{"formula": "HfZnAlGe", "sg": "Pmmm, No. 47", "xc": "r²SCAN", "computed band gap [eV]": 0.00}
{"formula": "GdAgHg7Cd3Te4Se8", "sg": "P1, No. 1", "xc": "HSEsol", "computed band gap [eV]": 0.72}
{"formula": "Cs3Cu2AlMo4O16", "sg": "I-42d, No. 122", "xc": "r²SCAN+U", "computed band gap [eV]": 2.02}
{"formula": "YSc15SnSi15O56", "sg": "R-3c, No. 167", "xc": "HSE06", "computed band gap [eV]": 5.69}
{"formula": "Ca23PtSb8(BO3)8", "sg": "P-6m2", "xc": "r²SCANh", "computed band gap [eV]": 0.75}
{"formula": "AlB3C3", "sg": "R-3c, No. 167", "xc": "HSE06", "computed band gap [eV]": 1.24}
{"formula": "Cd6Zr7Tc(BO3)14", "sg": "R-3, No. 148", "xc": "HSE06", "computed band gap [eV]": 3.49}
{"formula": "KBa5BiZn3Ge5O21", "sg": "P2_1, No. 4", "xc": "HSE06", "computed band gap [eV]": 2.84}
{"formula": "Bi3Ge5BTeO18", "sg": "P1", "xc": "r²SCANh", "computed band gap [eV]": 4.58}
{"formula": "perovskite YGaO3", "sg": "Pnma, No. 62", "xc": "r²SCAN", "computed band gap [eV]": 4.80}
{"formula": "SrCa3CdO5", "sg": "R3m, No. 160", "xc": "HSE06", "computed band gap [eV]": 4.09}
{"formula": "La3Sc2Al2BO12", "sg": "I41/acd", "xc": "HSE06", "computed band gap [eV]": 4.28}